First-principles data

crystal; method; remark; harmonic phonon specific heat at 100 K [J/g·K]; harmonic phonon specific heat at 150 K [J/g·K]; harmonic phonon specific heat at 200 K [J/g·K]; harmonic phonon specific heat at 250 K [J/g·K]; harmonic phonon specific heat at 300 K [J/g·K]; harmonic phonon specific heat at 400 K [J/g·K]
melt-quenched amorphous Ge0.5S0.3Si0.11Sb0.09; r2SCAN+rVV10; a learned potential made the glass; 0.234; 0.300; 0.338; 0.361; 0.375; 0.391